Calculated properties

An In_C center in 3C-SiC (q = +2, 3 unpaired spins) was studied in HSE06 (remark: its small supercell probably lowers the symmetry; from a small supercell, whose images affect the defect strongly), where its on-site force constant of In (in any direction) equals 16.9 eV/Å².